Nb6CuGa (Pm-3)
functional: r²SCAN
imaginary dielectric function ε2 (interband only) at 3 eV: 20
imaginary dielectric function ε2 (interband only) at 5 eV: 11

Pd4PtSn (Cmmm)
functional: r²SCAN
electronic density of states N(EF) with SO coupling: 0.59 per eV per atom

GaMg3Ni4 (I4/mmm)
functional: r²SCAN
magnetic polarization J: 0.13 T
spin polarisation P(EF): -15 %

Ba2GaZn4 (P21/m)
functional: r²SCAN
reflectance at a wavelength of 450 nm: 52 %
reflectance at a wavelength of 550 nm: 54 %
reflectance at a wavelength of 633 nm: 56 %
reflectance at a wavelength of 650 nm: 56 %

B2PuRe (Pnma)
functional: r²SCAN
bare plasma frequency ωpl: 1.40 eV
rms Fermi velocity ⟨v_F²⟩^(1/2): 1.14 ×10⁵ m/s
product of electrical resistivity ρ and carrier mean free path λ: 30.9 ×10⁻¹⁶ Ω m²
minimum unscreened plasma frequency: 1.32 eV
highest plasma frequency ωp in any direction: 1.52 eV
best-axis ρλ: 27.2 ×10⁻¹⁶ Ω m²

Co2MoNb3 (Fmm2)
functional: r²SCAN
resistivity × MFP, worst axis: 15.7 ×10⁻¹⁶ Ω m²

BiHf3Pd12 (P4/mmm)
functional: r²SCAN
average net Bader charge per Hf atom: 1.85 e
average net Bader charge per Pd atom: -0.51 e
average net Bader charge per Bi atom: 0.54 e

IrRh2Y3Zn3 (P-62m)
functional: r²SCAN
cell volume per atom: 18.8 Å³/atom